Simulation summary

According to r2SCAN, cobalt at the Σ7 (321)[-111] symmetric tilt grain boundary in fcc rhodium (optimal segregation site, A = 0.81 nm² per solute atom) has a shortest Co–Rh interatomic distance involving the solute of 2.41 angstrom, a Co solute charge from Bader analysis of 0.41 e, a Hirshfeld-partitioned magnetic moment of solute Co of 2.10 μ_B and an atomic volume of the Co solute (Voronoi) of 13.2 Å^3.